DFT results

Crystal & Space group & Functional & Remark & Maximum zone-center phonon frequency (no LO-TO splitting) [1/cm] \\
\hline
zirconium(IV) nitride & #62 & r2SCAN meta-GGA & without LO-TO splitting & 780 \\
montroydite (HgO) & Pnma & r2SCAN+rVV10 & without LO-TO splitting & 588 \\